{"compound": "monoclinic HfO2", "space_group": "P2_1/c, monoclinic", "system": "+1% isotropic strain within the (001) plane", "method": "PBE", "remark": "doubtful", "longest O bond length in the first coordination shell [Å]": 2.280}
{"compound": "ordered Sn0.5Ge0.5O2", "space_group": "Cmmm, orthorhombic", "system": "-0.75% isotropic strain within the (001) plane", "method": "PBEsol", "longest O bond length in the first coordination shell [Å]": 2.063, "strain perpendicular to the (001) plane [%]": 0.540}
{"compound": "CdZnSnO4", "space_group": "Imma, orthorhombic", "system": "-0.8% isotropic strain within the (010) plane", "method": "PBEsol", "longest O bond length in the first coordination shell [Å]": 2.307, "strain perpendicular to the (010) plane [%]": 0.673}
{"compound": "paraelectric CsH2PO4", "system": "+0.75% isotropic strain within the (001) plane", "method": "PBE", "longest O bond length in the first coordination shell [Å]": 1.569, "strain perpendicular to the (001) plane [%]": -0.665}
{"compound": "SiO2", "space_group": "Ima2", "system": "+1% biaxial strain in the (001) plane", "method": "PBEsol", "longest O bond length in the first coordination shell [Å]": 1.628, "strain perpendicular to the (001) plane [%]": 0.301}
{"compound": "GeSi2O6", "space_group": "C222, orthorhombic", "system": "[001] axis strained uniaxially by +3%", "method": "LDA", "longest O bond length in the first coordination shell [Å]": 1.723, "mean transverse strain ε_trans [%]": -1.326}
{"compound": "WPO5", "space_group": "Pnma, orthorhombic", "system": "[010] axis strained uniaxially by +1%", "method": "PBEsol", "longest O bond length in the first coordination shell [Å]": 1.861, "mean transverse strain ε_trans [%]": -0.339}
{"compound": "LiCdPO4", "space_group": "Pnma", "method": "PBEsol", "longest O bond length in the first coordination shell [Å]": 1.570}
{"compound": "BaTiO3", "space_group": "Amm2, orthorhombic", "system": "[001] axis strained uniaxially by -1.5%", "method": "PBEsol", "longest O bond length in the first coordination shell [Å]": 1.996, "mean transverse strain ε_trans [%]": 0.217}
{"compound": "Mn3OF5", "space_group": "P-1, triclinic", "method": "PBEsol", "remark": "not the ground state", "longest O bond length in the first coordination shell [Å]": 1.933}
{"compound": "IrMoO5", "space_group": "Pmma, orthorhombic", "system": "+2.4% shear, axes [001] and [010]", "method": "r²SCAN", "longest O bond length in the first coordination shell [Å]": 2.337}
{"compound": "MgCr2O4", "space_group": "Cmc21", "system": "+0.5% uniaxial strain along [001]", "method": "PBE", "longest O bond length in the first coordination shell [Å]": 2.271, "mean transverse strain ε_trans [%]": -0.116}